Calculated properties

crystal & system & functional & remark & WBI of the Ga–As bond to the leaving group & IAO partial charge of the central Ga [e] & IAO-derived partial atomic charge on the As being displaced [e] \\
\hline
second transition state (TS2) of Ga–As bond oxidation by H$_{2}$O$_{2}$ in water, Ga(OH)$_{2}$(H$_{2}$O)–AsH$_{2}$ GaAs model cluster & 6 further explicit waters, etchant at 1 mol/L, multistep oxidation; at this point: As-O forms, Ga-As breaks, O-O breaks and H transfer & ωB97M-V/SMD//B3LYP-D4 & probably too high, as this functional overestimates saddles with a long O-O bond & 0.65 & 1.13 & -0.11 \\